Calculated properties

Q: What does PBEsol give for WN (P63mc) (+3% biaxial strain in the (0001) plane)?
A: The electronic density of states near the Fermi level (within about 0.2 eV) is 0.743 states/eV per atom, the mean Fermi velocity ⟨vF⟩ is 3.552 10⁵ m/s, the energy relative to the unstrained structure is 27.02 meV/atom and the average of the two in-plane principal stresses (tension taken as positive) is 11.70 GPa.

Task: estimate the PBE result for tetragonal Ba2SrPbO (P4/mmm, no. 123) (ε_biax = +2.4% in the (001) plane).
Answer: strain along the (001) plane normal -2.007 %

Task: estimate the PET-MAD-S 1.6 (machine-learned potential) result for orthorhombic AlGaPAs (Pmc2_1, no. 26).
Answer: mean atomic volume 21.6 Å3/atom

Q: What does r2SCAN give for Pb4Nb2O9 (P-3m1)?
A: The calculated band gap Eg is 2.70 eV.